Calculated properties

## WMoSi<sub>3</sub>C<sub>5</sub> (R3m, #160), -1.5% biaxial strain in the (0001) plane
DFT-r2SCAN results
strain perpendicular to the (0001) plane: 0.693 %